According to SevenNet-l3i5 (machine-learned potential), InLi₅O₄ [P2/m] has a volume per atom of 10 Å3/atom.

At the r²SCAN level, CdMgBa [P-6m2] shows a basal-plane resistivity scaling figure of merit (ρ_0λ) of 14.10 10⁻¹⁶ Ω m² and an out-of-plane (c-axis) ρλ product of 23.37 10⁻¹⁶ Ω m².

At the rVV10 level, Bi₃SbTe₄I₄ [P3m1] shows an elastic stiffness constant C33 of 32.05 GPa, an elastic stiffness constant C44 of 12.77 GPa, a maximum zone-centre vibrational frequency of the computational cell of 151.3 cm⁻¹, an excess enthalpy over a mechanical mixture of P3m1 BiTeI and P3m1 SbTeI of -0.418 meV atom⁻¹ and a ν_VRH of 0.278.

According to r²SCAN, RhAuS₂ [R-3m] has a volume per atom of 19 Å3/atom.

According to SCAN, BaKSb [F-43m] has a volume per atom of 46 Å3/atom.

According to MEAM (force field), Fe₄NiCo₃ [Im-3m] has a compression modulus of 211 GPa.

According to MACE-MPA-0+D3(BJ) (machine-learned potential), SrBaSb₂O₄Cl₂ [Amm2] has a volume per atom of 20 Å3/atom.

At the r²SCAN level, In₂Pb₃O₅Se [P4/mmm] shows an orientationally averaged effective hole mass (harmonic average) of 0.486 m0.